DFT results

PBEsol gives Fe substituting for Pt in PtS (space group P42/mmc) (1 in 16) a total magnetization of the cell of 1.998 μ_B and a maximum spin magnetic moment on a single atom of 1.967 μ_B. r2SCAN gives a substitutional Si impurity at the N site (Si_N) in Al1 N1 (space group F-43m) (site fraction 1/27) a total magnetization of the cell of 1 μ_B and a maximum spin magnetic moment on a single atom of 0.191 μ_B. PBEsol gives a substitutional Ag impurity at the Mg site (Ag_Mg) in Br3 Cs2 I3 Mg2 (space group P-6m2) (site fraction 1/6) a total magnetization of the cell of 0.998 μ_B and a maximum spin magnetic moment on a single atom of 0.175 μ_B. r2SCAN+rVV10 gives a neutral missing W atom (v_W) (site 1 of 4) in Se7 Te1 W4 (space group P3m1) (36-atom host supercell) (remark: doubtful) a total magnetization of the cell of 0.319 μ_B and a maximum spin magnetic moment on a single atom of 0.095 μ_B.